Relaxed structures from a DFT study of interstitial H in Ga7AlAs8 (F-43m)

They can include metastable forms and reference structures, such as a clean host or a free molecule. Learned potentials proposed many of the starting structures, and made any amorphous part.

A periodic cell (Al4As32Ga28H, net moment 1 μB), relaxed in DD-RSH-CAM with forces of up to 0.19 eV/Å left:
65
Lattice="0 11.3396 0 -11.3396 0 0 0 0 11.3396" pbc="T T T"
Ga -8.505 2.871 0
Ga -5.66 5.676 0.004
H -10.717 10.539 0.83
As -7.073 1.45 1.407
As -1.482 1.524 1.422
As -9.916 4.299 1.406
As -4.25 4.295 1.422
As -7.048 7.078 1.427
As -1.407 7.127 1.405
As -4.256 9.956 1.409
As -9.594 9.651 1.713
Ga -2.839 0.032 2.823
Ga -11.33 2.881 2.821
Ga -5.655 2.86 2.834
Ga -8.491 5.688 2.845
Ga -2.828 5.711 2.832
Ga -5.658 8.53 2.835
Ga -8.419 0.059 2.908
Ga 0.001 8.446 2.919
As -9.942 1.436 4.25
As -1.415 4.282 4.246
As -1.406 9.96 4.239
As -4.253 1.437 4.257
As -7.072 4.27 4.258
As -9.913 7.053 4.309
As -4.255 7.106 4.262
As -7.049 9.939 4.285
Ga -5.66 0.02 5.688
Al -0.008 0.025 5.671
Ga -8.51 2.857 5.661
Ga -2.837 2.866 5.657
Al -5.669 5.689 5.674
Ga -0.008 5.664 5.701
Ga -8.493 8.519 5.673
Ga -2.826 8.534 5.656
As -7.089 1.448 7.082
As -1.42 1.45 7.07
As -9.912 4.271 7.095
As -4.252 4.283 7.082
As -7.071 7.108 7.092
As -1.415 7.118 7.085
As -4.25 9.944 7.071
As -9.915 9.958 7.066
Ga -8.505 0.025 8.494
Ga -2.874 0.042 8.465
Ga -5.679 2.869 8.497
Ga -0.008 2.874 8.489
Ga -8.51 5.706 8.505
Ga -2.837 5.706 8.499
Ga -11.332 8.547 8.484
Ga -5.655 8.531 8.503
As -1.48 9.946 9.844
As -4.273 1.445 9.918
As -9.908 1.48 9.885
As -7.091 4.285 9.916
As -1.419 4.292 9.915
As -9.942 7.118 9.927
As -4.253 7.108 9.927
As -7.074 9.958 9.913
Ga -0.243 0.234 11.136
Al -5.671 0.025 11.338
Ga -2.875 2.9 11.323
Al -0.009 5.696 11.338
Ga -8.418 8.456 11.306
Ga -2.839 8.543 11.332

A periodic cell (Al4As32Ga28H, charge -1), relaxed in DD-RSH-CAM with forces of up to 0.24 eV/Å left:
65
Lattice="0 11.3396 0 -11.3396 0 0 0 0 11.3396" pbc="T T T"
Al -0.025 5.668 0.007
Ga -2.843 8.496 0.007
Al -5.672 11.315 0.007
As -7.097 1.398 1.382
As -1.427 1.407 1.409
As -9.942 4.244 1.382
As -4.232 4.261 1.396
As -7.079 7.107 1.395
As -1.449 7.06 1.433
As -9.934 9.913 1.409
As -4.281 9.89 1.433
Ga -8.523 0.006 2.824
Ga -11.333 2.817 2.824
Ga -5.662 2.817 2.768
Ga -8.522 5.677 2.768
Ga -0.022 8.497 2.826
Ga -2.844 11.318 2.825
Ga -2.917 5.708 2.898
Ga -5.633 8.423 2.897
As -7.114 4.225 4.112
As -4.251 1.421 4.233
As -1.415 4.262 4.214
As -9.92 7.088 4.232
As -7.079 9.925 4.215
As -9.94 1.4 4.265
As -1.452 9.89 4.262
As -4.434 6.906 4.42
Ga -2.789 2.82 5.644
Ga -8.467 2.873 5.638
Ga -2.915 8.425 5.618
Ga -8.521 8.55 5.644
Ga -0.007 5.671 5.652
Ga -5.668 11.333 5.651
Al -0.024 11.315 5.653
Al -5.994 5.346 5.971
H -6.983 4.356 6.966
As -7.074 1.423 7.059
As -1.4 1.398 7.077
As -4.138 4.225 7.096
As -9.917 4.265 7.059
As -1.415 7.106 7.063
As -7.115 7.203 7.096
As -9.94 9.94 7.077
As -4.234 9.926 7.063
Ga -8.495 0.014 8.478
Ga -2.839 0.005 8.504
Ga -11.326 2.844 8.477
Ga -5.651 2.867 8.457
Ga -8.474 5.69 8.456
Ga -2.791 5.677 8.504
Ga -11.334 8.5 8.504
Ga -5.663 8.549 8.504
As -9.923 1.417 9.906
As -4.279 1.396 9.924
As -1.401 4.245 9.923
As -7.076 4.265 9.898
As -9.943 7.062 9.925
As -4.25 7.09 9.903
As -7.094 9.939 9.923
As -1.426 9.912 9.918
Ga -8.495 2.845 11.307
Ga -2.841 2.818 11.315
Ga -5.668 5.67 11.328
Ga -8.521 8.5 11.316
Ga -0.005 11.336 11.327
